At the r2SCAN meta-GGA level, N on B's site in h-BN (P63/mmc) (at the measured lattice, charge +2) shows a Bader charge of N (one atom 0.0 Å from the defect's centre) of 0.08 e, a Bader charge of N (mean over 3 atoms 1.3 Å from the defect's centre) of -1.10 e, a Bader charge of B (mean over 6 atoms 2.5 Å from the defect's centre) of 2.22 e, a Bader charge of N (mean over 3 atoms 2.9 Å from the defect's centre) of -2.19 e, a Bader charge of N (mean over 2 atoms 3.3 Å from the defect's centre) of -2.22 e and a Bader charge of B (one atom 3.6 Å from the defect's centre) of 2.22 e. At the PBEsol on rescaled r2SCAN geometries (VASP) level, Mn on Ga's site at the antiphase boundary on (110) in cubic GaAs (gallium arsenide) (F4̄3m) (translated along the interface relative to the ideal geometry, total charge -1) (remark: not checked against measurements; the reference site may not be converged) shows a segregation energy (on the site nearest the fault plane, negative if bound) of 0.366 eV and a segregation energy (on the lowest site near the fault, negative if bound) of -0.084 eV. At the CCSD(T)//ωB97X-D3(BJ) level, the gas-phase dissociative ionization e⁻ + Pt(MeCp) → Pt + MeCp⁺ + 2 e⁻ (remark: not checked against measurements; a ground state's spin is unsure) shows a thermochemical threshold energy at 0 K of 10.78 eV. At the PBEsol ΔSCF on r2SCAN+rVV10 geometries level, an O atom (bonded to C and Hf; one of 2 alike) of intact adsorbed Hf(OtBu)4 on hydroxylated monoclinic HfO₂(1̄11) surface (2.3 terminal OH/nm², 2.3 bridging OH/nm²) (0.57 nm⁻² coverage) (remark: not checked against measurements) shows a core-level O 1s binding-energy shift (relative to O bonded to C and Hf in gaseous Hf(OtBu)4) of -0.74 eV. According to LAK on r2SCAN geometries, Sn_B-doped cubic BN (F-43m) at 6.25% B-site occupancy (5.3×10^21 cm^-3) (regularly spaced neutral dopants, constrained to the pristine r2SCAN cell, no SO coupling) (remark: not checked against measurements) has a Fermi level above the conduction band edge (undoped host with as many electrons in jellium) of 1.112 eV. At the DD-r2SCAN level, Si on Al's site next to Ti on Al's site in wurtzite AlN (P63mc) (in its lowest form at each charge) (remark: not checked against measurements) shows a transition level above valence band (+1/0) of 4.81 eV, a pressure coefficient of the transition level's height above the valence band (+1/0) of 15 meV/GPa and a pressure coefficient of the transition level's depth below the conduction band (+1/0) of 29 meV/GPa. At the HSE06 hybrid DFT level, N on C's site next to S on C's site in 4H-SiC (P63mc) (4H polytype, charge 0, spin 1/2, on the hexagonal site of C and the quasi-cubic site of C, about Cs symmetry, nucleus: S with 4 Si at 2.15 to 2.46 Å, part of the defect, 2.33 Å from the atom with the most spin) (remark: probably depends on the cell's size; the isotropic part lacks core polarization) shows a principal ³³S hyperfine value (smallest in size) of 33.2 MHz, a principal ³³S hyperfine value (middle in size) of 33.5 MHz and a principal ³³S hyperfine value (largest in size) of 38.5 MHz. At the r2SCAN-D4//ωB97X-D3(BJ) level, the gas-phase dissociative electron attachment e⁻ + NiMe2(cod) → NiMe(cod) + CH3⁻ (cod: 1,5-cyclooctadiene) (remark: not checked against measurements) shows a thermochemical threshold energy at 0 K of 2.14 eV. At the transition-state theory with Eckart tunneling on PW6B95-D3(BJ)//ωB97X-D3(BJ) level, the gas-phase conversion of AlH(CH₃)₂ to Al(CH₃CH₂O)(CH₃)₂ via protonolysis by CH₃CH₂OH with release of H₂ (remark: the same calculation in ωB97M-V missed its lab check on rates; overstated, as the saddle lies below the reactants) shows a log10 of the rate constant in cm³ molecule⁻¹ s⁻¹ (100 °C, high-pressure limit) of -10.4, a log10 of the rate constant in cm³ molecule⁻¹ s⁻¹ (200 °C, high-pressure limit) of -11.3, a log10 of the rate constant in cm³ molecule⁻¹ s⁻¹ (300 °C, high-pressure limit) of -11.8 and a log10 of the rate constant in cm³ molecule⁻¹ s⁻¹ (400 °C, high-pressure limit) of -12.2. According to r2SCAN+rVV10, the reaction O-H* + BCl3 + NMe3 → O-BCl2* + NMe3·HCl (first ligand exchange) on α-cristobalite SiO2(101) with 4.9 single silanols per nm² (1.63 nm² cell) has a calculated gap of the thin slab with its surface states (before the step) of 6.71 eV. According to r2SCAN meta-GGA, tetragonal ZrAl₃ (zirconium trialuminide) (I4/mmm) (D0₂₃ type, shear strain on (010) along [100], other five stress components kept at zero) has a shear modulus (at small strain) of 112 GPa. At the RPBE on r2SCAN+rVV10 geometries level, one Zr atom on free-standing monolayer 1H-WS2 with two neighbouring S vacancies in the upper face (remark: not checked against measurements; from below, a trap on the path costs more to leave) shows a barrier to pass through the sheet from where it lands (from above) of 5.03 eV and a barrier to pass through the sheet from where it lands (from below) of 1.89 eV. At the r2SCAN+rVV10 level, the reaction Ge-Ge + CH3OH → Ge-OCH3 + H-Ge of one molecule with one Ge-Ge bond in a-GeSe (at one 2.52 Å bond picked for a low transition state and for a low product, with the attacked Ge bonded to 3 Se and 1 Ge, and the leaving Ge to 2 Se and 2 Ge at angles of 96°, 102° and 140° to the bond, with the molecule beside it, before it reacts) (remark: a learned potential made the glass) shows a distance from the attacked Ge to the leaving Ge of 2.56 Å, a distance from the attacked Ge to the molecule's O of 4.22 Å, a distance from the molecule's O to the transferred H of 0.98 Å and a distance from the leaving Ge to the transferred H of 3.76 Å. According to LAK on r2SCAN geometries, an O atom (bonded to 1 In, 1 Ga and 1 Zn; 3.88 Å from the defect) at an O vacancy holding one H (charge +1; as H on metal; the missing O was bonded to 1 In and 2 Zn; nearest metals Zn at 1.8 Å, In at 2.0 Å, Zn at 2.6 Å, Zn at 3.4 Å and Zn at 3.4 Å) in amorphous indium gallium zinc oxide with an atomic ratio of In:Ga:Zn = 2:1:3 (remark: such values missed their lab check; a learned potential made the glass) has a quadrupole coupling C_Q of ¹⁷O of 4.64 MHz. At the r2SCAN meta-GGA level, Ni-doped Σ13 (314̄0)[0001] symmetric tilt grain boundary in hcp Ru (solute on the Ru site 3.0 Å away from the interface plane, boundary area of 0.83 nm² per solute atom) (remark: this method missed its lab check) shows a segregation energy from a substitutional site in bulk Ru (negative if bound) of -0.14 eV. According to LAK ΔSCF on r2SCAN geometries, an Al atom (bonded to 4 O at 1.79 to 2.08 Å; 1.9 Å from the defect's centre; 2.9 Å into the amorphous Al2O3 from the electrode's outer plane) at an O vacancy (3.7 Å into the amorphous Al2O3 from the electrode's outer plane) in a stack of amorphous Al₂O₃ capacitor with Mo(110) electrodes and 6.2 excess O atoms per nm² (remark: atoms' shifts narrowly missed their lab check; one small model of the interface; the stack has a lower, rebuilt form; a final state screened by an electron from the metal, up to 1 eV under the poorly screened one; the oxide's binding energies are probably too high) has a core-level Al 2p binding energy (from the Fermi level, calibrated to one measured line) of 75.15 eV.